Formula  Symmetry  Case  Theory  Density of states N(E) averaged over approximately E$_{F}$ ± 0.2 eV [states/eV per atom]
BaCu$_{2}$Si  Pmmn  (010) facet, 13.1 Å thick  vdW-DF-cx  0.361